Simulation summary

Within DFT (PBE), hexagonal intermetallic NaPt3Al (space group P6/mmm) (uniaxial ε_[0001] = +2%, ε_⊥ = 0) (remark: doubtful) is found to have a DOS near E_F (about ±0.2 eV) of 0.337 states/eV per atom.
Within DFT (PBE), monoclinic HfWSe2Te2 (space group P2/m) is found to have a DOS near E_F (about ±0.2 eV) of 0.592 states/eV per atom.
trigonal TaTiSe2Te2 (space group P3m1) was studied in DFT-LDA, where its DOS near E_F (about ±0.2 eV) equals 0.770 states/eV per atom.
trigonal intermetallic Fe3CoMn2 (space group P3m1) was studied in BLYP, where its DOS near E_F (about ±0.2 eV) equals 1.305 states/eV per atom.
Within DFT (PBEsol), TiVO4 (space group R-3m) (on the lattice of TiZrO4) is found to have a DOS near E_F (about ±0.2 eV) of 0.597 states/eV per atom, a spin polarisation of the electronic states near the Fermi level of 99.98 % and a maximum atom-resolved spin moment of 1.085 μB.
monoclinic Pt2ZrGeN4 (space group Cm) was studied in DFT (r2SCAN), where its DOS near E_F (about ±0.2 eV) equals 0.390 states/eV per atom.
B2 ZrRu (space group Pm-3m) was studied in RPBE, where its DOS near E_F (about ±0.2 eV) equals 0.304 states/eV per atom and its mean Fermi speed equals 5.799 10⁵ m/s.
1T-nickel ditelluride (ε_biax = +1.5% in the (10-10) plane) was studied in DFT-LDA, where its DOS near E_F (about ±0.2 eV) equals 0.525 states/eV per atom, its mean Fermi speed equals 6.095 10⁵ m/s, its ΔE vs. the undeformed cell equals 3.367 meV atom⁻¹ and its mean in-plane stress σ_∥ (positive = tensile) equals 1.719 GPa.
Within DFT (PBEsol), A15 Ti3Sb (-3% axial strain in the [110] direction) is found to have a DOS near E_F (about ±0.2 eV) of 1.635 states/eV per atom.
Within DFT-LDA, AuAg (space group P-6m2) (remark: doubtful) is found to have a DOS near E_F (about ±0.2 eV) of 0.285 states/eV per atom and a ΔE relative to the CuPt-type structure of 13.26 meV atom⁻¹.
Ba2TiNbO6 (space group P4/mmm) was studied in DFT (PBEsol), where its DOS near E_F (about ±0.2 eV) equals 0.199 states/eV per atom.
Within DFT (r2SCAN), YHf2Nb (space group Pmm2) is found to have a DOS near E_F (about ±0.2 eV) of 0.861 states/eV per atom and a mean Fermi speed of 3.048 10⁵ m/s.
hcp zinc (space group P63/mmc) (under an applied pressure of 8 GPa) was studied in PBE+D3(BJ), where its DOS near E_F (about ±0.2 eV) equals 0.170 states/eV per atom and its mean Fermi speed equals 14.80 10⁵ m/s.
tetragonal CaMoSe2Cl (space group I-4m2) was studied in DFT (PBE), where its DOS near E_F (about ±0.2 eV) equals 0.559 states/eV per atom.
Within DFT (PBE), SrEuAl8 (space group Cmmm) (-4.5% biaxial strain in the (001) plane, other dimensions held) (remark: doubtful) is found to have a DOS near E_F (about ±0.2 eV) of 0.323 states/eV per atom and a spin polarisation of the electronic states near the Fermi level of 24.32 %.
Within DFT (PBEsol), MgCu2-type ScAl2 is found to have a DOS near E_F (about ±0.2 eV) of 0.604 states/eV per atom.
Within DFT (r2SCAN), cubic intermetallic NiHg4 (space group Im-3m) (under an applied pressure of 4.5 GPa) (remark: doubtful) is found to have a DOS near E_F (about ±0.2 eV) of 0.237 states/eV per atom.
trigonal TaZrCN (space group P3m1) was studied in DFT (PBEsol), where its DOS near E_F (about ±0.2 eV) equals 0.716 states/eV per atom and its mean Fermi speed equals 2.975 10⁵ m/s.
Within DFT (PBEsol), hcp lutetium is found to have a DOS near E_F (about ±0.2 eV) of 1.633 states/eV per atom and a mean Fermi speed of 3.056 10⁵ m/s.
As measured, CoNi3 (Fm-3m) has an ordered moment of 1.9 μB (for Co, neutron diffraction). CoNi3 (space group P63/mmc) was studied in DFT-LDA, where its DOS near E_F (about ±0.2 eV) equals 1.560 states/eV per atom, its spin polarisation of the electronic states near the Fermi level equals -77.17 % and its maximum atom-resolved spin moment equals 1.678 μB.
rhombohedral KGaBr3 (potassium gallium bromide) (space group R3c) was studied in LAK, where its DOS near E_F (about ±0.2 eV) equals 0.175 states/eV per atom.
Within DFT-LDA, CuSiO3 (space group Pmn21) (at 0.5 GPa) is found to have a DOS near E_F (about ±0.2 eV) of 0.333 states/eV per atom.
hexagonal YNbAs2Cl2 (space group P-6m2) (lattice fixed to that of BiNbAs2Cl2) was studied in PBE+D3(BJ), where its DOS near E_F (about ±0.2 eV) equals 0.739 states/eV per atom.
Within TPSS, orthorhombic Ge5C (space group Imm2) is found to have a DOS near E_F (about ±0.2 eV) of 0.080 states/eV per atom.